1. PdSbTe (P213): PBEsol + SOC electron phonon coupling lambda 0.37, three lowest branches share of lambda 18 %, superconducting temperature 0.11 K, superconducting temperature anisotropic 0.16 K, superconducting temperature by McMillan's formula 0.13 K, superconducting temperature by Allen and Dynes formula 0.13 K [expt.: PdSbTe (phase not stated): superconducting temperature = 1.2 K]
2. Ba2Ca2Sb2O (I4/mmm), at 600 K: r2SCAN+rVV10 frequency below which heat is carried (50%) 42 cm-1, frequency below which heat is carried (90%) 155 cm-1